Computed values

Sc₄Ir₂Si, (0001) slab, ~15 Å thick, indexed on the ordered crystal's axes, outermost Sc replaced by Hf by LDA -> DOS within ~0.2 eV of EF 0.713 states/eV per atom